Calculated properties

formula	system	theory	remark	surface reaction barrier from the adsorbed reactant, E_act [eV]	ΔETS with reactants at infinite separation as reference [eV]	barrier for the back reaction of the adsorbed products [eV]
alpha-cristobalite SiO2 (101) surface, single silanol coverage 4.9 /nm²	reaction O-SiCl3* + H2O → O-SiCl2(OH)* + HCl (co-reactant's ligand exchange; following O-H* + SiCl4 → O-SiCl3* + HCl; the grafted Si is bonded to one O of the surface), A = 1.63 nm² per surface cell	RPBE//r²SCAN+rVV10	r2SCAN+rVV10 missed its lab check on barriers; a higher saddle may lie on the way	1.15	0.76	1.09